Computed values

argutite (GeO2), Ga_Ge, charge 0, spin 1/2, about Cs symmetry, nucleus: Ge with 6 O at 1.83 to 2.00 Å, 2.0 Å from the atom with the most spin by DD-PBE0 on HSE06 geometries (remark: the isotropic part lacks core polarization) -> isotropic component of the germanium-73 hyperfine tensor 5.82 MHz, anisotropic ⁷³Ge hyperfine coupling constant b (A∥ = a + 2b) 0.18 MHz
hexagonal La2O3, Ge_La, charge -2, spin 1/2, about C1 symmetry, nucleus: Ge with 2 O at 1.94 to 1.98 Å and 1 La at 3.25 Å, part of the defect and with the most spin by PBEsol on HSE06 geometries (remark: this charge is never the stable one; the isotropic part lacks core polarization) -> isotropic component of the germanium-73 hyperfine tensor 28.9 MHz, anisotropic ⁷³Ge hyperfine coupling constant b (A∥ = a + 2b) -22.7 MHz
β-Si3N4, Ge_Si–Ge_Si complex, charge -1, spin 1/2, about C1 symmetry, nucleus: Ge with 4 N at 1.87 to 1.93 Å, part of the defect and with the most spin by PBEsol on HSE06 geometries (remark: this charge is never the stable one; the isotropic part lacks core polarization) -> isotropic component of the germanium-73 hyperfine tensor -553 MHz, anisotropic ⁷³Ge hyperfine coupling constant b (A∥ = a + 2b) -8.44 MHz
zincblende SiGe, Au_Si, an ordered alloy, charge 0, spin 1/2, about Cs symmetry, nucleus: Ge with 3 Si at 2.38 to 2.41 Å and 1 Au at 2.51 Å, with the most spin, mean of 2 alike by r²SCAN on HSE06 geometries (remark: not the lowest state that a search found; the ground state is unsure; sensitive to the k-mesh; rough, as it's sensitive to the k-mesh; the isotropic part lacks core polarization) -> isotropic component of the germanium-73 hyperfine tensor -35.4 MHz, anisotropic ⁷³Ge hyperfine coupling constant b (A∥ = a + 2b) -9.71 MHz
β-Ga2O3, Ti_Ga–Ge_Ga complex, charge +1, spin 1/2, on the Ga site with 4 O at a mean 1.84 Å and the Ga site with 6 O at a mean 2.00 Å, about C1 symmetry, nucleus: Ge with 4 O at 1.75 to 1.77 Å, part of the defect, 3.34 Å from the atom with the most spin by DD-PBE0 on HSE06 geometries (remark: rough, as it's sensitive to the k-mesh; the isotropic part lacks core polarization) -> isotropic component of the germanium-73 hyperfine tensor -9.29 MHz, anisotropic ⁷³Ge hyperfine coupling constant b (A∥ = a + 2b) -0.26 MHz
wurtzite AlN [P63mc], Ge on Al's site next to Mg on Al's site, charge +1, spin 1/2, about Cs symmetry, nucleus: Ge with 4 N at 1.85 to 1.88 Å, part of the defect, 4.95 Å from the atom with the most spin by PBEsol on HSE06 geometries (remark: the isotropic part lacks core polarization) -> isotropic component of the germanium-73 hyperfine tensor 0.43 MHz, anisotropic ⁷³Ge hyperfine coupling constant b (A∥ = a + 2b) -0.11 MHz
diamond-cubic Ge [Fd-3m], Bi on Ge's site next to a vacancy of Ge, at the measured lattice, charge -2, spin 1/2, about Cs symmetry, nucleus: Ge with 4 Ge at 2.45 to 2.46 Å, 4.26 Å from the atom with the most spin, mean of 2 alike by DD-PBE0 on HSE06 geometries (remark: probably depends on the cell's size; sensitive to the k-mesh; the isotropic part lacks core polarization) -> isotropic component of the germanium-73 hyperfine tensor -3.57 MHz, anisotropic ⁷³Ge hyperfine coupling constant b (A∥ = a + 2b) -1.04 MHz
diamond (C), Va_C–Ge_C complex, charge 0, spin 1, about D3d symmetry, nucleus: Ge with 6 C at 2.02 to 2.03 Å, part of the defect, 2.02 Å from the atom with the most spin by r²SCAN on HSE06 geometries (remark: the isotropic part lacks core polarization) -> isotropic component of the germanium-73 hyperfine tensor 49.6 MHz, anisotropic ⁷³Ge hyperfine coupling constant b (A∥ = a + 2b) -0.72 MHz
alpha-quartz SiO2 [P3_221], Li_i–Ge_Si complex, charge 0, spin 1/2, about C1 symmetry, nucleus: Ge with 4 O at 1.78 to 2.01 Å, part of the defect and with the most spin by hybrid DFT (HSE06) (remark: this charge is never the stable one; the isotropic part lacks core polarization) -> isotropic component of the germanium-73 hyperfine tensor -823 MHz, anisotropic ⁷³Ge hyperfine coupling constant b (A∥ = a + 2b) -13.1 MHz
baddeleyite (ZrO2), N_O–Ge_Zr complex, charge 0, spin 1/2, on the O site with 3 Zr at a mean 2.09 Å, about C1 symmetry, nucleus: Ge with 5 O at 1.86 to 2.07 Å and 1 N at 1.93 Å, part of the defect, 1.93 Å from the atom with the most spin by hybrid DFT (HSE06) (remark: this charge is never the stable one; the isotropic part lacks core polarization) -> isotropic component of the germanium-73 hyperfine tensor 24.2 MHz, anisotropic ⁷³Ge hyperfine coupling constant b (A∥ = a + 2b) 0.49 MHz